First-principles data

amino-functionalized (001) facet of monoclinic-phase HfO2, carrying 3.8 NH2 bridges and 3.8 OH bridges per nm², surface N atom (bonded to 2 H and Hf, and to Cl of the adsorbate; 0.5 Å above the adsorbate-free surface's top heavy atom) beside intact adsorbed Cl2, areal coverage of 0.95 per square nanometer / r²SCAN+rVV10 (remark: the surface is metastable, as it has a lower form; at best metastable, as a reacted form is lower; a bond of the surface opens) / d_N-H: 1.01 angstrom / d_N-Hf: 2.26 angstrom / N(surface)-Cl(adsorbate) bond distance: 2.09 angstrom